Simulation summary

Rb4BrF3 (Pm-3m) / DFT-PBEsol (remark: doubtful: the cell and its end members may not have kept one structure) / energy of mixing from RbF and RbBr in the Fm-3m structure 152.0 meV/atom